monoclinic zirconium(IV) oxide in P2_1/c, Cl(O)–Si(Zr), charge 0, spin 1/2, on the O site with 3 Zr at a mean 2.09 Å, about C1 symmetry, nucleus: Zr with 7 O at 2.05 to 2.32 Å, 5.65 Å from the atom with the most spin
functional: DD-PBE0 on HSE06 geometries
remark: hardly checked against measurements for such a metal; this charge is never the stable one; much of the isotropic part may be the PAW potential's error; the isotropic part is numerically unsure by about 3 MHz; the orbital term is left out, and may be large; the isotropic part lacks core polarization
isotropic hyperfine parameter a for zirconium-91: -6.63 MHz

wurtzite gallium mononitride, B(Ga)–Fe(Ga), charge -1, spin 2, about C1 symmetry, nucleus: Ga with 4 N at 1.90 to 2.01 Å, 3.09 Å from the atom with the most spin
functional: r²SCAN on HSE06 geometries
⁶⁹Ga quadrupole coupling constant: -16.6 MHz
atomic spin population (Voronoi partitioning): 0.008 electrons

Mg+Ge co-substituted rocksalt GaN (cation-site fractions: 12.5% Mg, 12.5% Ge), unstressed, disorder represented by a single Ga36Mg6Ge6N48 quasirandom cell
functional: r²SCAN+rVV10
effective coordination of Ga atoms: 5.9
mean interatomic distance from Ga to its bonded neighbors: 2.104 Å
effective coordination of Ge atoms: 5.9
mean interatomic distance from Ge to its bonded neighbors: 2.036 Å
effective coordination of Mg atoms: 6.0
mean interatomic distance from Mg to its bonded neighbors: 2.175 Å

2H-MoSe2 (P63/mmc) with Os on 4.17% of the Mo sites (6.7×10²⁰ cm⁻³), bulk layered crystal, periodic array of neutral dopants, at the undoped r2SCAN+rVV10 lattice, site symmetry mm2, no spin-orbit coupling
functional: HSE06 on r²SCAN+rVV10 geometries
remark: not checked against measurements
computed band gap E_g of the undoped host: 1.388 eV

GaAs(110), with one OH on each top Ga and one H on each top As, band of the antisymmetric Si-C stretch of CH3 bonded to Si (mixed with the rock of CH3 bonded to Si; 2 modes per cell) at the reacting site after the step O-H* + SiMe3(NMe2) → O-SiMe3* + HNMe2, 1.4 nm² cell
functional: r²SCAN+rVV10
remark: the product may have lower forms
intensity-weighted harmonic frequency ΣI_iω_i/ΣI_i: 680 cm⁻¹
harmonic frequency with H replaced by D: 554 cm⁻¹

product complex of the gas-phase protolysis Ir(Me-amd)(CO)2 + HI → IrI(CO)2 + HMe-amd, singlet; HMe-amd: N,N'-dimethylacetamidine, Me-amd: N,N'-dimethylacetamidinate
functional: r²SCAN-D4//ωB97X-D3(BJ)
remark: not checked against measurements
enthalpy relative to the separated reactants at 298 K: -152.8 kJ/mol

aqueous-phase scission of the yttrium–oxygen bond in YCl2(H2O)-OY(OH)2(H2O) (a molecular model for Y2O3) by HCl, reactants plus 3 explicit H2O, preformed etchant complex conc. 1 M, incoming group attaches to the metal first
functional: ωB97M-V/SMD//B3LYP-D4
remark: this method missed its lab check; the metal has fewer neighbors than in many solids, so may react far more easily than its film; the metal may hold too few waters; ωB97M-V's barriers on metals are below measured ones; forms with a further bridge, which can be much lower, were left out
electronic part (gas phase) of the Gibbs activation barrier at 25 °C: -51.0 kJ/mol
continuum solvation component of the Gibbs free energy barrier at 25 °C: 116.4 kJ/mol
zero-point vibrational energy (ZPVE) contribution to the Gibbs energy of activation at 25 °C: -9.0 kJ/mol
thermal enthalpy correction to ΔG‡ (excluding ZPE) at 25 °C: 2.5 kJ/mol
entropy term (-TΔS) of the free energy barrier at 25 °C: -6.9 kJ/mol

antiparallel bilayer of CdI2-type PbBr2 midway between AbC AcB and AbC BaC stacking, stacking written from the bottom layer up, anion sites capitalized
functional: DFT-LDA
remark: not checked against measurements
energy referenced to the AbC AcB stacking order: 21.75 meV per unit cell
vertical distance between the nearest atomic planes of adjacent layers: 2.972 Å